| Compound | System | Functional | Remark | Result |
|---|---|---|---|---|
| amorphous mixed oxide of indium, gallium and zinc in the atomic proportions 4:1:1 | Zn atom (bonded to 4 O at 1.92 to 2.01 Å), non-defective cell, melt-quench realization 1 | LAK on r²SCAN geometries | such values missed their lab check; a learned potential made the glass; the sign means little, as η is near 1 | electric quadrupole interaction constant C_Q(⁶⁷Zn) -15.9 MHz |
| amorphous ternary oxide containing indium and zinc in a mole ratio of 1 to 5 | Zn atom (bonded to 4 O at 1.97 to 2.09 Å), non-defective cell, melt-quench realization 2 | HSE06 on r²SCAN geometries | such values missed their lab check; a learned potential made the glass | electric quadrupole interaction constant C_Q(⁶⁷Zn) 21.6 MHz |
| amorphous In-Ga-Zn oxide (In:Ga:Zn = 1:3:2) | Zn atom (bonded to 4 O; 3.59 Å from the defect) at an O vacancy (charge 0; the missing O was bonded to 3 Ga; nearest metals Ga at 1.4 Å, Ga at 1.6 Å, Ga at 3.3 Å, Zn at 3.3 Å and Zn at 3.3 Å) | HSE06 on r²SCAN geometries | such values missed their lab check; a learned potential made the glass | electric quadrupole interaction constant C_Q(⁶⁷Zn) -9.9 MHz |
| InGaZnO4 in a low-density amorphous state at 5.24 g/cm³ | Zn atom (bonded to 4 O; 3.59 Å from the defect) at an O vacancy (charge +2; the missing O was bonded to 1 In, 1 Ga and 1 Zn; nearest metals Zn at 2.2 Å, Ga at 3.0 Å, Zn at 3.4 Å, In at 3.4 Å and Zn at 3.4 Å) | r2SCAN meta-GGA | such values missed their lab check; a learned potential made the glass; the structure isn't a minimum in HSE06; includes a lasting rearrangement of the glass; the sign means little, as η is near 1 | electric quadrupole interaction constant C_Q(⁶⁷Zn) -15.0 MHz; quadrupolar asymmetry 0.90 |
| amorphous mixed oxide of indium, gallium and zinc in the atomic proportions 5:1:3 | Zn atom (bonded to 4 O; to 5 O without the defect; 2.62 Å from the defect) at an O vacancy holding two H (charge +2; as one H on metal and a hydroxyl; the missing O was bonded to 3 In and 1 Zn; nearest metals In at 2.0 Å, In at 2.5 Å, In at 2.6 Å, Zn at 2.6 Å and In at 3.6 Å) | r2SCAN meta-GGA | such values missed their lab check; a learned potential made the glass | electric quadrupole interaction constant C_Q(⁶⁷Zn) 46.0 MHz; quadrupolar asymmetry 0.51 |
| amorphous In-Ga-Zn oxide (In:Ga:Zn = 1:3:6) | Zn atom (bonded to 4 O at 1.90 to 2.10 Å), defect-free, quenched sample 2 | LAK on r²SCAN geometries | such values missed their lab check; a learned potential made the glass | electric quadrupole interaction constant C_Q(⁶⁷Zn) 25.5 MHz |
| amorphous mixed oxide of indium, gallium and zinc in the atomic proportions 3:1:2 | Zn atom (bonded to 4 O; 3.62 Å from the defect) at an O vacancy (charge +2; the missing O was bonded to 3 In and 1 Zn; nearest metals In at 2.4 Å, In at 2.5 Å, In at 2.6 Å, Zn at 2.8 Å and In at 3.5 Å) | HSE06 on r²SCAN geometries | such values missed their lab check; a learned potential made the glass; the sign means little, as η is near 1 | electric quadrupole interaction constant C_Q(⁶⁷Zn) -16.4 MHz |
| amorphous In-Ga-Zn oxide (In:Ga:Zn = 2:1:2) | Zn atom (bonded to 3 O; to 4 O without the defect; 1.51 Å from the defect) at an O vacancy (charge 0; the missing O was bonded to 1 In and 3 Zn; nearest metals Zn at 1.5 Å, Zn at 1.6 Å, In at 2.0 Å, Zn at 3.1 Å and Ga at 3.6 Å) | r2SCAN meta-GGA | such values missed their lab check; a learned potential made the glass | electric quadrupole interaction constant C_Q(⁶⁷Zn) 16.4 MHz; quadrupolar asymmetry 0.75 |